Simulation summary

Within rev-vdW-DF2, RuH(PF3)3 adsorbed on Al-terminated RuAl(100) is found to have a nearest surface Al distance from adsorbate Ru of 2.84 Å, a nearest surface Al distance from adsorbate P of 2.94 Å, a nearest surface Al distance from adsorbate H of 1.83 Å, a maximum Ru–P bond distance in the adsorbate of 2.23 Å, a d(F–P) in the adsorbate of 1.59 Å and a d(Ru–H) in the adsorbate of 1.71 Å.